Relaxed structures from a DFT study of N on O's site near the interface of Al2O3 on Al0.25Ga0.75N(0001)

They can include metastable forms and reference structures, such as a clean host or a free molecule. Learned potentials proposed many of the starting structures, and made any amorphous part.

A periodic cell (Al71Ga56H4N76O78, charge +5), relaxed in HSE06:
285
Lattice="11.4785 0 0 -0.4415 11.47 0 -0.3357 -0.4538 23.5157" pbc="T T T"
N 3.459 0.874 0.028
N 5.539 3.175 0.025
N 2.494 4.002 0.146
N 7.796 5.491 0.056
N 0.766 10.07 0.061
N 0.336 1.672 0.208
N 8.695 2.398 0.161
N 10.915 4.787 0.161
N 4.678 6.29 0.202
N 6.882 8.595 0.172
N 6.511 0.157 0.318
N 1.704 7.072 0.296
N 9.995 7.84 0.334
N 3.908 9.317 0.262
N 9.093 10.915 0.347
Al 5.15 1.442 0.734
Ga 2.158 2.172 0.741
Ga 7.323 3.712 0.701
Ga 10.456 2.984 0.771
Ga 4.291 4.463 0.78
Ga 1.195 5.253 0.84
Ga 9.531 5.996 0.83
Ga 6.506 6.769 0.783
Ga 2.533 10.612 0.779
Ga 10.938 11.331 0.819
Al 8.257 0.713 0.894
Al 3.455 7.565 0.87
Ga 0.321 8.335 0.861
Ga 8.629 9.091 0.916
Al 5.635 9.833 0.866
N 5.177 1.375 2.671
N 2.162 2.148 2.706
N 10.522 2.945 2.716
N 7.399 3.711 2.688
N 4.325 4.474 2.728
N 6.524 6.783 2.738
N 5.661 9.871 2.749
N 2.555 10.646 2.73
N 8.243 0.662 2.766
N 1.244 5.283 2.78
N 9.608 5.995 2.778
N 3.406 7.54 2.75
N 0.392 8.284 2.8
N 8.722 9.071 2.828
N 10.955 11.347 2.756
Al 6.509 0.16 3.337
Al 3.455 0.91 3.334
Ga 0.379 1.672 3.348
Ga 8.741 2.451 3.34
Ga 5.643 3.17 3.313
Ga 2.562 3.952 3.337
Ga 3.878 9.347 3.349
Ga 10.954 4.723 3.372
Ga 7.83 5.486 3.359
Ga 4.762 6.263 3.357
Al 1.692 7.026 3.374
Ga 10.071 7.79 3.382
Ga 6.952 8.561 3.405
Ga 0.817 10.092 3.394
Ga 9.17 10.872 3.386
N 6.56 0.14 5.245
N 3.452 0.866 5.257
N 0.364 1.684 5.31
N 8.821 2.435 5.299
N 5.682 3.176 5.275
N 2.597 3.94 5.291
N 10.973 4.671 5.342
N 7.849 5.512 5.331
N 4.839 6.28 5.329
N 1.717 7.006 5.276
N 10.077 7.81 5.35
N 3.89 9.356 5.308
N 0.873 10.095 5.346
N 9.213 10.807 5.345
N 7.024 8.532 5.365
Ga 8.326 0.643 5.901
Ga 5.224 1.392 5.886
Ga 2.15 2.16 5.919
Al 10.546 2.911 5.902
Ga 7.456 3.681 5.873
Ga 4.367 4.465 5.873
Ga 1.284 5.216 5.901
Ga 9.657 5.99 5.885
Al 6.574 6.783 5.901
Ga 3.48 7.557 5.899
Ga 0.406 8.295 5.903
Al 8.769 9.06 5.906
Ga 5.678 9.837 5.91
Al 2.604 10.601 5.904
Ga -0.487 11.353 5.931
N 10.568 2.841 7.82
N 7.511 3.631 7.837
N 4.355 4.443 7.84
N 6.611 6.781 7.828
N 8.806 9.067 7.831
N 2.658 10.57 7.816
N 0.017 -0.102 7.909
N 8.355 0.653 7.876
N 5.248 1.398 7.855
N 2.148 2.191 7.922
N 1.359 5.175 7.891
N 9.714 5.964 7.866
N 3.52 7.59 7.88
N 0.452 8.266 7.876
N 5.671 9.832 7.891
Ga 7.915 5.437 8.332
Al 8.824 2.388 8.416
Ga 5.715 3.181 8.413
Ga 11.042 4.632 8.379
Ga 4.82 6.243 8.359
Ga 10.145 7.787 8.384
Ga 7.036 8.599 8.436
Ga 6.586 0.149 8.499
Ga 3.489 0.88 8.471
Al 0.419 1.647 8.468
Al 2.66 3.927 8.464
Ga 1.781 6.98 8.453
Al 3.942 9.351 8.464
Ga 0.907 10.06 8.468
Ga 9.267 10.855 8.466
N 8.865 2.392 10.32
N 7.928 5.442 10.317
N 4.886 6.217 10.315
N 0.421 1.649 10.429
N 5.73 3.218 10.378
N 2.756 3.945 10.438
N 11.031 4.595 10.367
N 10.193 7.744 10.373
N 3.967 9.394 10.388
N 9.316 10.822 10.441
N 6.572 0.147 10.482
N 3.493 0.849 10.463
N 1.855 6.924 10.485
N 7.047 8.629 10.538
N 0.971 9.996 10.463
Ga 9.724 5.938 10.673
Ga 6.649 6.777 10.698
Ga 7.528 3.632 10.893
Ga 1.32 5.123 10.934
Ga 3.651 7.577 10.914
Ga 0.511 8.181 10.939
Ga 0.064 -0.182 11.03
Ga 5.246 1.463 10.998
Ga 2.205 2.161 10.97
Al 10.547 2.852 10.958
Al 4.514 4.499 10.959
Ga 8.909 9.049 10.992
Ga 8.386 0.624 11.072
Al 5.669 9.896 11.074
Al 2.659 10.582 11.106
H 8.423 0.611 12.623
O 4.962 4.756 12.738
O 9.503 5.779 12.664
O 4.352 7.552 12.667
O 10.505 2.806 12.795
O 7.548 3.467 12.801
O 0.95 4.89 12.843
O 7.636 6.804 12.83
O 4.922 2.027 12.857
O 9.538 9.013 12.868
O 5.41 10.012 12.854
O 2.683 10.84 12.911
O -0.007 10.896 12.877
O 2.018 2.292 12.961
O 0.537 7.803 12.952
N 8.504 6.082 13.317
Al 0.613 3.254 13.539
Al -0.241 9.277 13.54
Al 5.868 3.399 13.626
Al 4.324 6.11 13.68
Al 8.966 2.944 13.81
Al 1.075 6.338 13.806
Al 3.501 2.178 13.942
Al 5.266 8.539 13.913
Al 4.18 10.887 13.922
Al 1.674 -0.11 14.161
Al 8.637 8.77 14.29
O 2.746 6.244 14.43
O 8.732 1.397 14.707
O 5.374 6.911 14.798
O 5.571 0.535 14.938
O 4.249 3.509 14.881
O 9.667 4.216 14.917
O 6.948 8.818 14.871
O 3.147 0.738 14.975
O 4.145 9.429 14.986
O 0.724 9.732 15.022
O 0.381 0.767 15.108
O 6.888 3.08 15.127
O 9.437 7.47 15.165
Al 10.106 0.423 15.343
O 0.72 3.306 15.283
Al 8.914 5.761 15.282
O 9.125 10.185 15.301
Al 7.07 1.238 15.543
O 0.555 6.033 15.527
O 7.331 5.708 16.02
Al -0.372 4.539 16.096
Al 2.228 6.373 16.144
Al 6.467 7.29 16.144
Al 4.483 0.87 16.439
Al 7.741 9.76 16.369
Al 0.498 1.911 16.606
Al 4.061 3.892 16.628
Al 7.03 4.016 16.629
O 2.292 8.087 16.628
O 7.549 -0.19 16.653
Al 3.849 9.095 16.701
Al 0.856 9.22 16.731
O 10.259 1.255 16.858
O 9.821 5.755 16.91
O 6.106 1.67 17.106
Al 9.559 7.532 17.086
O 7.847 8.17 17.088
O 3.643 2.29 17.195
O 2.941 5.173 17.162
O 5.167 7.957 17.211
O 10.716 8.829 17.32
O 3.918 10.772 17.343
O 5.558 4.404 17.446
O -0.242 3.445 17.495
O 8.461 3.734 17.619
O 1.403 1.325 18.024
Al 9.588 2.425 17.989
Al 6.983 0.612 18.161
O 1.46 9.86 18.293
Al 8.988 5.26 18.634
O 8.421 1.275 18.776
Al 3.208 2.268 18.936
O 9.607 7.174 18.911
Al 4.947 7.618 18.976
O 8.547 10.072 19.038
Al 1.439 -0.057 19.139
O 3.611 8.789 19.099
Al 10.181 9.28 19.067
O 2.033 3.648 19.18
O 1.485 6.602 19.171
O 5.8 10.866 19.181
O 10.752 10.958 19.246
Al 5.69 4.585 19.305
Al 2.742 5.3 19.272
O 4.446 5.965 19.275
Al 3.997 10.627 19.284
Al 0.227 3.435 19.353
O 10.582 4.896 19.429
O 3.292 0.543 19.501
O 10.547 2.12 19.482
O 7.421 5.12 19.549
Al 1.828 8.41 19.475
Al 9.794 0.478 19.605
O 4.699 3.134 19.637
Al 7.014 9.71 19.744
Al -0.307 6.613 19.755
O 6.384 8.116 19.765
O 0.043 8.457 19.947
O 1.516 -0.373 21.03
O 6.668 2.03 21.214
O 0.483 3.602 21.211
O 2.912 5.105 21.172
O 3.883 10.508 21.183
O 9.234 0.538 21.302
O 5.696 4.723 21.337
O 1.995 8.549 21.289
O 3.275 2.205 21.439
Al 5.151 2.809 21.503
O 8.884 3.792 21.467
O 10.712 6.287 21.47
O 4.743 7.575 21.54
O 7.199 9.702 21.49
Al 3.087 0.371 21.597
Al 7.526 5.056 21.562
O 7.929 6.856 21.571
O 9.932 9.198 21.563
Al 0.425 9.503 21.653
Al 8.277 2.057 21.796
Al 2.16 3.588 21.8
Al 10.529 4.47 21.806
Al 6.556 8.022 21.752
Al 4.362 5.842 21.869
Al 3.585 8.913 21.933
Al 9.529 7.47 22.038
Al 8.7 10.413 22.06
H -0.005 1.191 22.705
H 6.214 -0.319 22.811
H 1.35 6.632 22.793

A periodic cell (Al71Ga56H4N75O79), relaxed in r2SCAN:
285
Lattice="11.4785 0 0 -0.4415 11.47 0 -0.3357 -0.4538 23.5157" pbc="T T T"
N 3.449 0.873 0.018
N 5.526 3.18 0.038
N 7.77 5.499 0.049
N 2.474 4.009 0.095
N 10.881 4.809 0.128
N 0.753 10.088 0.058
N 0.315 1.687 0.188
N 8.678 2.409 0.156
N 4.653 6.297 0.195
N 6.867 8.601 0.171
N 3.898 9.331 0.248
N 6.494 0.17 0.313
N 1.684 7.087 0.277
N 9.969 7.849 0.346
N 9.059 10.933 0.323
Al 5.131 1.455 0.729
Ga 2.148 2.187 0.707
Ga 10.437 3.01 0.75
Ga 7.301 3.724 0.691
Ga 4.264 4.468 0.756
Ga 1.173 5.256 0.795
Ga 9.504 6.004 0.819
Ga 6.482 6.772 0.772
Al 3.438 7.579 0.849
Ga 0.301 8.35 0.848
Ga 2.519 10.621 0.766
Ga 10.911 11.343 0.794
Al 8.241 0.729 0.883
Ga 8.609 9.109 0.908
Al 5.618 9.843 0.854
N 5.161 1.393 2.672
N 2.146 2.168 2.687
N 10.506 2.967 2.701
N 7.384 3.729 2.684
N 4.304 4.492 2.716
N 1.227 5.303 2.749
N 6.506 6.798 2.728
N 3.387 7.559 2.731
N 5.645 9.891 2.74
N 2.54 10.665 2.724
N 10.937 11.37 2.736
N 8.226 0.685 2.757
N 9.592 6.011 2.766
N 0.379 8.303 2.787
N 8.706 9.094 2.82
Al 6.494 0.18 3.339
Al 3.435 0.931 3.334
Ga 0.364 1.695 3.343
Ga 8.726 2.476 3.347
Ga 5.627 3.195 3.319
Ga 2.541 3.975 3.335
Ga 10.942 4.746 3.374
Ga 7.816 5.503 3.362
Ga 4.742 6.282 3.356
Al 1.676 7.043 3.369
Ga 10.057 7.806 3.379
Ga 6.935 8.577 3.407
Ga 3.86 9.359 3.352
Ga 0.797 10.112 3.392
Ga 9.156 10.896 3.385
N 6.549 0.166 5.237
N 3.433 0.891 5.252
N 0.348 1.713 5.302
N 8.812 2.468 5.299
N 5.674 3.213 5.278
N 2.579 3.973 5.287
N 10.963 4.7 5.334
N 7.84 5.539 5.314
N 4.825 6.309 5.316
N 1.703 7.031 5.263
N 10.068 7.832 5.33
N 3.868 9.373 5.301
N 0.856 10.121 5.337
N 9.203 10.835 5.331
N 7.013 8.55 5.354
Ga 8.319 0.671 5.917
Ga 5.212 1.423 5.892
Ga 2.133 2.194 5.941
Al 10.538 2.947 5.927
Ga 7.454 3.725 5.913
Ga 4.351 4.503 5.9
Ga 1.268 5.254 5.94
Ga 9.642 6.017 5.919
Al 6.564 6.796 5.922
Ga 3.461 7.57 5.934
Ga 0.392 8.317 5.929
Al 8.765 9.083 5.911
Ga 5.661 9.856 5.919
Al 2.587 10.622 5.921
Ga -0.058 -0.09 5.955
N 5.238 1.435 7.838
N 10.565 2.885 7.827
N 4.34 4.492 7.846
N 6.609 6.786 7.813
N 8.813 9.095 7.795
N 2.644 10.59 7.819
N 0.007 -0.063 7.915
N 8.357 0.688 7.87
N 2.132 2.237 7.927
N 7.522 3.685 7.864
N 1.348 5.227 7.908
N 9.705 6 7.865
N 3.501 7.603 7.895
N 0.444 8.303 7.875
N 5.648 9.853 7.866
Ga 5.71 3.229 8.421
Ga 7.041 8.606 8.442
Ga 6.582 0.173 8.488
Ga 3.473 0.911 8.478
Al 0.4 1.685 8.516
Al 8.828 2.422 8.46
Al 2.648 3.983 8.509
Ga 11.028 4.687 8.455
Ga 7.927 5.501 8.473
Ga 4.836 6.29 8.451
Ga 10.137 7.817 8.456
Al 3.927 9.356 8.494
Ga 0.887 10.086 8.521
Ga 9.255 10.861 8.508
Ga 1.754 7.033 8.555
N 8.886 2.412 10.343
N 5.722 3.261 10.342
N 6.569 0.174 10.437
N 3.476 0.878 10.435
N 11.065 4.627 10.397
N 7.973 5.502 10.449
N 4.893 6.262 10.38
N 10.185 7.799 10.374
N 7.045 8.68 10.37
N 3.951 9.38 10.401
N 0.405 1.684 10.458
N 2.753 4.002 10.456
N 0.96 10.056 10.485
N 9.305 10.838 10.454
N 1.793 7.008 10.562
Ga 7.525 3.663 10.93
Ga 9.8 5.983 10.93
Ga 5.253 1.488 10.957
Ga 2.197 2.207 10.993
Al 10.552 2.912 11.049
Al 4.526 4.533 11.013
Ga 6.651 6.85 10.972
Al 5.707 9.886 10.985
Ga 0.036 -0.155 11.091
Ga 8.376 0.646 11.12
Ga 1.332 5.189 11.058
Ga 3.614 7.567 11.075
Ga 0.438 8.288 11.145
Ga 8.842 9.062 11.075
Al 2.663 10.602 11.104
H 8.385 0.448 12.643
O 4.908 1.952 12.744
O 7.442 3.134 12.706
O 6.941 7.346 12.713
O 5.49 9.877 12.73
O 10.524 3.011 12.85
O 4.974 4.676 12.765
O 10.059 6.202 12.752
O 2.038 2.379 12.934
O 4.111 7.392 12.866
O 9.224 8.778 12.892
O 2.729 10.839 12.895
O -0.14 10.903 12.922
O 1.034 5.041 12.958
O 0.37 8.108 13.089
Al 8.576 7.076 13.448
Al 5.872 3.306 13.617
Al 0.669 3.359 13.634
Al 0.099 6.434 13.657
Al 5.634 8.291 13.727
Al 10.688 9.449 13.798
Al 4.323 10.698 13.823
Al 3.526 2.038 13.858
Al 8.823 3.352 13.9
Al 4.433 5.969 13.862
O 8.108 5.291 13.979
Al 1.682 -0.184 14.161
O 8.797 1.554 14.608
O 5.636 0.475 14.792
O 4.298 9.276 14.846
O 4.437 3.169 14.855
O 5.576 6.763 14.875
O 6.954 8.737 14.882
O 3.14 0.699 14.98
O 0.491 0.973 14.964
O 9.547 10.322 15.019
O 6.999 3.141 15.137
O 3.331 5.428 15.093
O 9.494 7.242 15.101
O 0.751 9.837 15.113
Al 10.212 0.616 15.163
O 9.941 4.101 15.165
Al 7.166 1.208 15.386
O 0.994 3.417 15.388
O 0.607 6.119 15.428
Al 8.939 5.546 15.479
Al 8.057 9.716 15.763
Al 2.252 6.305 16.132
Al -0.173 4.595 16.205
Al 6.626 7.42 16.162
Al 4.504 0.921 16.301
O 7.79 -0.272 16.367
Al 3.881 4.052 16.374
Al 3.978 9.06 16.518
Al 0.626 1.966 16.559
O 7.513 5.821 16.591
O 2.405 8.048 16.572
Al 6.974 4.04 16.674
Al 0.978 9.2 16.711
O 10.386 1.32 16.762
O 6.163 1.522 16.991
O 10.019 5.741 17.042
Al 9.624 7.522 16.973
O 8.082 8.418 17.006
O 3.648 2.374 17.1
O 5.247 7.989 17.234
O 3.925 10.736 17.236
O 10.853 8.737 17.296
O 5.425 4.403 17.357
O 2.685 5.127 17.407
O -0.128 3.461 17.58
O 8.454 3.686 17.636
Al 7.111 0.377 17.887
Al 9.611 2.376 17.921
O 1.494 1.323 18.001
O 1.529 9.826 18.32
O 8.456 1.142 18.625
Al 8.92 5.274 18.561
Al 3.184 2.249 18.799
O 9.588 7.231 18.922
Al 4.947 7.598 18.938
Al 10.198 9.245 18.962
O 5.848 10.759 19.025
Al 1.471 -0.076 19.096
O -0.691 10.952 19.128
Al 5.611 4.572 19.195
Al 2.674 5.276 19.244
O 3.629 8.756 19.203
Al 4.019 10.6 19.162
O 4.41 5.962 19.299
O 1.422 6.607 19.255
O 8.622 10.072 19.256
Al 0.175 3.408 19.396
O 2.014 3.555 19.384
O 3.34 0.536 19.473
O 10.508 2.077 19.469
O 10.485 4.877 19.545
O 7.351 5.09 19.545
Al 1.828 8.399 19.508
Al 9.786 0.406 19.567
O 4.676 3.115 19.612
Al 7.026 9.635 19.695
Al -0.364 6.632 19.759
O 6.394 8.04 19.774
O 0.023 8.504 19.981
O 1.518 -0.357 21.007
O 6.641 1.989 21.241
O 2.863 5.132 21.187
O 3.923 10.523 21.169
O 9.23 0.549 21.29
O 0.409 3.548 21.261
O 1.98 8.565 21.327
O 5.65 4.696 21.365
Al 3.119 0.369 21.547
O 3.309 2.189 21.489
Al 5.128 2.804 21.456
O 8.826 3.783 21.471
Al 7.472 5.043 21.506
O 10.714 6.325 21.5
O 7.139 9.696 21.475
O 7.919 6.842 21.578
O 4.74 7.569 21.573
Al 0.396 9.514 21.633
Al 2.138 3.563 21.699
Al 10.474 4.495 21.738
Al 6.537 8.009 21.737
O 9.925 9.204 21.65
Al 8.261 2.047 21.78
Al 4.333 5.837 21.848
Al 3.594 8.931 21.9
Al 9.511 7.484 22.046
Al 8.657 10.41 22.017
H -0.03 1.218 22.682
H 6.188 -0.302 22.802
H 1.328 6.652 22.771
